Computed values

Q: What does HSE06 give for PbZnS₂ (P3m1) (same cell size and shape as PbCdS₂)?
A: The calculated min. direct gap is 2.388 eV.

Q: What does SevenNet-l3i5 (machine-learned potential) give for SrPbSnTiO₆ (I4̄)?
A: The formation energy from the elements is -2.26 eV/atom.

Task: estimate the PET-OMat-S (machine-learned potential) result for MnZnS₂ (Cm) ((010) in-plane biaxial strain of +0.75%).
Answer: atomic volume 21.4 A^3/atom

Q: What does r2SCAN give for ScAlN2 (P3m1)?
A: The lattice constant a is 3.322 Å, the unit-cell parameter c is 5.167 Å, the mass density is 3.361 g/cm³, the mean NN distance is 1.939 Å, the minimum first-shell distance around Al is 1.876 Å and the longest Al bond length in the first coordination shell is 1.981 Å.

Q: What does rVV10 give for TiNbI6 (Fm-3m) (at 1 GPa)?
A: The magnetization M is 0.00 μB/atom.

Task: estimate the LDA result for scheelite-type rubidium pertechnetate.
Answer: formation energy from the elements -2.11 eV/atom

Q: What does PET-OMat-S (machine-learned potential) give for NbC (P63mc)?
A: The formation energy from the elements is 0.03 eV/atom.
Experiment gives NbC (cubic, Fm-3m) a formation enthalpy of -138.1 kJ/mol (298 K).

Q: What does RPBE give for half-Heusler HfNiSi (remark: without LO-TO splitting)?
A: The ω_max(Γ) is 299 cm-1.

Task: estimate the HSE06 result for Ge₃Si₅ (R3m).
Answer: calculated band gap Eg 1.13 eV

Task: estimate the r2SCAN result for GeSi₉C₂ (Cm).
Answer: minimum first-shell distance around C 1.918 Å and longest C bond length in the first coordination shell 2.076 Å

Q: What does PBEsol give for PbB₂GeO₆ (R3̄) ((0001) in-plane biaxial strain of +3%)?
A: The lattice constant a is 4.950 Å, the unit-cell parameter c is 15.89 Å, the mass density is 5.872 g/cm³, the mean NN distance is 1.564 Å, the minimum first-shell distance around B is 1.391 Å and the longest B bond length in the first coordination shell is 1.391 Å.

Task: estimate the PET-OMat-S (machine-learned potential) result for Si4GeSn3 (Cm).
Answer: bulk elastic modulus 56 GPa

Q: What does r2SCAN give for GaAl3N4 (P-4m2) (-1.2% biaxial strain in the (110) plane)?
A: The εzz (z normal to the (110) plane) is 1.225 %.

Q: What does PBE give for GaBiO₄ (P3₁21)?
A: The calculated band gap Eg is 0.98 eV.

Task: estimate the PBEsol result for a freestanding sheet of Bi₂ScSbTe₆.
Answer: mh* (harmonic average over directions) 1.018 m0

Q: What does PBE give for HfNbNi₂ (P4/mmm) (under 3 GPa pressure)?
A: The atomic volume is 15.0 A^3/atom.

Task: estimate the r2SCAN result for Al₄Zr₂C₅ (R3̄m) ((0001) in-plane biaxial strain of -1.5%).
Answer: εzz (z normal to the (0001) plane) 0.618 %

Task: estimate the PBE result for ZnSiN2 (P-6m2).
Answer: bulk elastic modulus 179 GPa

Task: estimate the WC result for BiPd (Cmc2₁) ((100) in-plane biaxial strain of -0.8%).
Answer: density of states within about 0.4 eV of the Fermi energy 0.441 states/eV per atom

Task: estimate the PBE result for Na2GeSnO4 (P-6m2).
Answer: density of states within about 0.2 eV of the Fermi energy 0.035 states/eV per atom

Q: What does PBEsol+D3(BJ) give for ZnCdGeSiO₆ (R3)?
A: The calculated band gap Eg is 2.45 eV.

Q: What does MACE-MPA-0+D3(BJ) (machine-learned potential) give for YInAl₂O₆ (Cm)?
A: The arithmetic mean of the Voigt and Reuss shear moduli is 60.29 GPa, the E_Hill is 157.8 GPa, the Poisson's ratio from the Hill-averaged bulk and shear moduli is 0.308, the vL (polycrystal) is 6.802 km/s, the isotropic aggregate VS is 3.582 km/s and the Debye temperature from elastic wave velocities is 513.8 K.

Task: estimate the PBEsol+U result for FePI (Pmn2₁).
Answer: atomic volume 17.5 A^3/atom

Q: What does PBE give for BaSrGe₂O₆ (P4/mmm)?
A: The formation energy from the elements is -2.05 eV/atom.